monoclinic FeGeF4 (space group C2/c) by r²SCAN+U+rVV10 → Fe 3d orbital occupancy per atom 6.1, centroid of the occupied Fe 3d PDOS (E_VBM = 0) -3.32 eV, Ge 4s orbital occupancy per atom 1.6, centroid of the occupied Ge 4s PDOS (E_VBM = 0) -4.94 eV, Ge 4p orbital occupancy per atom 1.0, centroid of the occupied Ge 4p PDOS (E_VBM = 0) -4.90 eV
Y2CSe (space group R3m) by r2SCAN meta-GGA → Y 4d orbital occupancy per atom 1.8, C 2p orbital occupancy per atom 3.4, centroid of the occupied C 2p PDOS (E_VBM = 0) -0.79 eV, Se 4p orbital occupancy per atom 4.7, centroid of the occupied Se 4p PDOS (E_VBM = 0) -2.70 eV
tetragonal iron cobalt zinc nitride (Fe2CoZnN) (space group P4/mmm) by r2SCAN meta-GGA → N 2p orbital occupancy per atom 4.3, occupied N 2p band center relative to the Fermi level -6.90 eV
orthorhombic Zr4BN (space group Imma) by r2SCAN meta-GGA → Zr 4d orbital occupancy per atom 2.8, occupied Zr 4d band center relative to the Fermi level -1.93 eV, B 2p orbital occupancy per atom 2.5, occupied B 2p band center relative to the Fermi level -2.17 eV, N 2p orbital occupancy per atom 4.1, occupied N 2p band center relative to the Fermi level -4.91 eV
SbBrO2F6 (space group P2/c) by r²SCAN+rVV10 → O 2p orbital occupancy per atom 4.4, centroid of the occupied O 2p PDOS (E_VBM = 0) -1.75 eV, F 2p orbital occupancy per atom 5.6, centroid of the occupied F 2p PDOS (E_VBM = 0) -1.75 eV
Sc4RhPt2Ag (space group R-3m) by r2SCAN meta-GGA → Sc 3d orbital occupancy per atom 1.8, occupied Sc 3d band center relative to the Fermi level -2.67 eV, Rh 4d orbital occupancy per atom 8.4, occupied Rh 4d band center relative to the Fermi level -2.78 eV, Pt 5d orbital occupancy per atom 9.0, occupied Pt 5d band center relative to the Fermi level -3.91 eV
monoclinic potassium praseodymium tantalum oxide (KPr2TaO6) (space group C2/m) by r2SCAN meta-GGA → K 3p orbital occupancy per atom 5.9, centroid of the occupied K 3p PDOS (E_VBM = 0) -12.01 eV, Pr 5d orbital occupancy per atom 1.2, centroid of the occupied Pr 5d PDOS (E_VBM = 0) -2.25 eV, Ta 5d orbital occupancy per atom 2.4, centroid of the occupied Ta 5d PDOS (E_VBM = 0) -3.24 eV
ZrCrP (space group P4/nmm) by r2SCAN meta-GGA → Zr 4d orbital occupancy per atom 3.2, occupied Zr 4d band center relative to the Fermi level -2.72 eV, Cr 3d orbital occupancy per atom 5.1, occupied Cr 3d band center relative to the Fermi level -2.49 eV, P 3p orbital occupancy per atom 3.8, occupied P 3p band center relative to the Fermi level -4.77 eV